Compound  Symmetry  Theory  Remark  Result
hexagonal GeSb$_4$Te$_7$  P-3m1  r²SCAN with spin–orbit coupling  The undoped crystal's own electrons and holes change the coefficient by 10 μV/K or more up to 10¹⁸ per cm³ at 300 K, up to 10¹⁹ at 600 K and up to 10²⁰ at 900 K, and the second set's often at heavier doping and lower temperature too. Those values hang on the gap, and on giving electrons and holes the same relaxation time. r2SCAN usually makes a gap too narrow. HSE06 gives these bands a gap of 0.10 eV  Seebeck coefficient S$_a$ of the undoped material at 600 K 46 uV/K; Seebeck coefficient S$_a$ of the undoped material at 900 K 39 uV/K; intrinsic Seebeck coefficient along the c axis at 600 K 269 uV/K
triclinic BaAg$_2$SnTeS$_3$  P1  HSE06 with spin–orbit coupling  -  Seebeck coefficient along the maximum-conductivity direction at zero doping and T = 600 K -78 uV/K; thermoelectric power of the undoped crystal along its second-best conducting axis at 600 K -133 uV/K
trigonal Ge$_2$Sb$_2$Se$_5$  P-3m1  r²SCAN with spin–orbit coupling  The undoped crystal's own electrons and holes change the coefficient by 10 μV/K or more up to 10¹⁸ per cm³ at 600 K and up to 10¹⁹ at 900 K, and the second set's often at heavier doping and lower temperature too. Those values hang on the gap, and on giving electrons and holes the same relaxation time. r2SCAN usually makes a gap too narrow. HSE06 gives these bands a gap of 0.38 eV  Seebeck coefficient S$_a$ of the undoped material at 300 K -24 uV/K
orthorhombic SrYAgSe$_3$  Cmcm  HSE06 with spin–orbit coupling  -  Seebeck coefficient S$_a$ of the undoped material at 900 K -451 uV/K; S$_b$ (undoped, 900 K) -236 uV/K; intrinsic Seebeck coefficient along the c axis at 900 K 479 uV/K
tetragonal ZrCuSiAs  P4/nmm  HSE06 with spin–orbit coupling  -  Seebeck coefficient S$_a$ of the undoped material at 300 K -6 uV/K; Seebeck coefficient S$_a$ of the undoped material at 600 K -13 uV/K; intrinsic Seebeck coefficient along the c axis at 600 K -2 uV/K
orthorhombic SrInAs  Pnma  r²SCAN with spin–orbit coupling  The undoped crystal's own electrons and holes change the coefficient by 10 μV/K or more up to 10²⁰ per cm³ at 300 K, up to 10²⁰ at 600 K and up to 10²⁰ at 900 K, and the second set's often at heavier doping and lower temperature too. Those values, of which some even have their sign reversed, hang on the overlap, and on giving electrons and holes the same relaxation time. r2SCAN can close a real gap. HSE06 gives these bands no gap  intrinsic Seebeck coefficient at 600 K -6 uV/K; intrinsic Seebeck coefficient at 900 K -2 uV/K
monoclinic Ag$_2$ZnIn$_2$S$_5$  Cm  r²SCAN with spin–orbit coupling  The undoped crystal's own electrons and holes change the coefficient by 10 μV/K or more up to 10¹⁸ per cm³ at 600 K and up to 10¹⁹ at 900 K, and the second set's often at heavier doping and lower temperature too. Those values, of which some even have their sign reversed, hang on the gap, and on giving electrons and holes the same relaxation time. r2SCAN usually makes a gap too narrow. HSE06 gives these bands a gap of 1.25 eV  intrinsic Seebeck coefficient at 300 K -650 uV/K
orthorhombic LiSr$_2$Si$_3$  Fddd  r²SCAN with spin–orbit coupling  The undoped crystal's own electrons and holes change the coefficient by 10 μV/K or more up to 10²⁰ per cm³ at 300 K, up to 10²⁰ at 600 K and up to 10²¹ at 900 K, and the second set's often at heavier doping and lower temperature too. Those values, of which some even have their sign reversed, hang on the gap, and on giving electrons and holes the same relaxation time. r2SCAN usually makes a gap too narrow  S$_b$ (undoped, 600 K) -1 uV/K
cubic TiFeCoGa  F-43m  HSE06 with spin–orbit coupling  -  intrinsic Seebeck coefficient at 600 K 335 uV/K; intrinsic Seebeck coefficient at 900 K 259 uV/K
BaSn2O3  C2/c  r²SCAN with spin–orbit coupling  -  thermoelectric power of the undoped crystal along its second-best conducting axis at 600 K -898 uV/K
triclinic Ge$_7$Si$_{25}$  P1  HSE06 with spin–orbit coupling  -  intrinsic Seebeck coefficient at 900 K -30 uV/K
monoclinic SbAsTe$_3$  C2/m  HSE06 with spin–orbit coupling  -  thermoelectric power of the undoped crystal along its second-best conducting axis at 900 K -45 uV/K
orthorhombic LaAsTe  Pnma  HSE06 with spin–orbit coupling  -  Seebeck coefficient S$_a$ of the undoped material at 300 K 43 uV/K
hexagonal TlScS$_2$  P6$_3$/mmc  HSE06 with spin–orbit coupling  -  intrinsic Seebeck coefficient at 600 K 575 uV/K
HfSiSe  P4/nmm  r²SCAN with spin–orbit coupling  The undoped crystal's own electrons and holes change the coefficient by 10 μV/K or more up to 10²¹ per cm³ at 300 K, up to 10²¹ at 600 K and up to 10²¹ at 900 K, and the second set's often at heavier doping and lower temperature too. Those values, of which some even have their sign reversed, hang on the overlap, and on giving electrons and holes the same relaxation time. r2SCAN can close a real gap. HSE06 gives these bands no gap  Seebeck coefficient S$_a$ of the undoped material at 300 K -2 uV/K
CuMg14AlO16  Pmmm  r²SCAN with spin–orbit coupling  The undoped crystal's own electrons and holes change the coefficient by 10 μV/K or more up to 10¹⁸ per cm³ at 900 K, and the second set's often at heavier doping and lower temperature too. Those values hang on the gap, and on giving electrons and holes the same relaxation time. r2SCAN usually makes a gap too narrow. HSE06 gives these bands a gap of 2.64 eV  intrinsic Seebeck coefficient at 600 K -863 uV/K
α-Sb$_2$Te$_3$  -  HSE06 with spin–orbit coupling  -  intrinsic Seebeck coefficient at 600 K 22 uV/K; intrinsic Seebeck coefficient at 900 K 28 uV/K
orthorhombic Pb$_3$O$_4$  Pbam  r²SCAN with spin–orbit coupling  -  intrinsic Seebeck coefficient at 600 K 12 uV/K
triclinic Fe(C$_4$H$_4$N$_8$)(SCN)$_2$·2H$_2$O  P-1  r²SCAN with spin–orbit coupling  The undoped crystal's own electrons and holes change the coefficient by 10 μV/K or more up to 10¹⁹ per cm³ at 600 K and up to 10²⁰ at 900 K, and the second set's often at heavier doping and lower temperature too. Those values hang on the gap, and on giving electrons and holes the same relaxation time. r2SCAN usually makes a gap too narrow; The holes are so heavy that they may hop rather than move in bands, which the calculation assumes  intrinsic Seebeck coefficient at 300 K 5 uV/K; intrinsic Seebeck coefficient at 600 K -1 uV/K; intrinsic Seebeck coefficient at 900 K -2 uV/K
trigonal Sb$_4$SiTe$_7$  P-3m1  HSE06 with spin–orbit coupling  -  Seebeck coefficient S$_a$ of the undoped material at 600 K 54 uV/K; Seebeck coefficient S$_a$ of the undoped material at 900 K 41 uV/K; intrinsic Seebeck coefficient along the c axis at 600 K 296 uV/K
TiGeTe6  C2/m  HSE06 with spin–orbit coupling  -  intrinsic Seebeck coefficient at 600 K -12 uV/K; intrinsic Seebeck coefficient at 900 K 3 uV/K
orthorhombic ZnAlON  Pmc2$_1$  r²SCAN with spin–orbit coupling  -  Seebeck coefficient S$_a$ of the undoped material at 900 K 25 uV/K
monoclinic Sr$_2$Zn$_2$As$_3$  C2/m  HSE06 with spin–orbit coupling  -  S (undoped, third-best conducting axis, 300 K) -890 uV/K
orthorhombic Cu$_2$CdSnSe$_2$S$_2$  Fmm2  HSE06 with spin–orbit coupling  -  intrinsic Seebeck coefficient at 600 K -490 uV/K; intrinsic Seebeck coefficient at 900 K -310 uV/K